Computed values

crystal  space group  system  experiment  functional  remark  result
AsCrFe  P4/nmm  -  -  GGA-PBEsol  doubtful  lattice constant a 3.577 Å; lattice constant c 5.873 Å; density 8.078 g/cm³; mean distance to the nearest neighbour 2.385 Å; shortest distance between two atoms 2.379 Å
Ge3Si3N8  R-3m  Bi substituting for Ge, 1 in 6  -  GGA-PBE  -  lattice constant a 5.787 Å; lattice constant c 14.21 Å; mean distance from the doped site to its 6 nearest neighbours 2.199 Å; change in volume per atom 5.478 %
AuPtSn$_{8}$  C222  -  -  GGA-PBEsol  -  lattice constant a 6.449 Å; lattice constant b 11.55 Å; lattice constant c 6.498 Å; density 9.209 g/cm³; mean distance to the nearest neighbour 2.799 Å; shortest distance between two atoms 2.788 Å
Cd$_{2}$MgS$_{5}$Zn$_{2}$  R3m  P-for-S substitution (PS) (site 2 of 5), 1 out of 20  -  r²SCAN  -  lattice constant a 3.971 Å; lattice constant c 49.53 Å; mean distance from the doped site to its 4 nearest neighbours 2.460 Å; change in volume per atom 0.484 %
tetragonal scheelite bismuth vanadate  -  Hf-for-Bi substitution (Hf$_\text{Bi}$), 1 out of 4  -  r²SCAN  -  lattice constant a 5.064 Å; lattice constant c 11.31 Å; mean distance from the doped site to its 8 nearest neighbours 2.236 Å; change in volume per atom -4.892 %
MoNbS$_{4}$  R3m  -  -  PBE+D3(BJ)  -  lattice constant a 3.228 Å; lattice constant c 35.23 Å
romarchite (tin monoxide)  -  -  a = 3.81, c = 4.82 Å (B10 type)  r2SCAN+D3(BJ)  -  lattice constant a 3.795 Å; lattice constant c 4.782 Å
CO$_{4}$Si  C222$_{1}$  -  -  GGA-PBE  -  lattice constant a 6.342 Å; lattice constant b 6.345 Å; lattice constant c 6.313 Å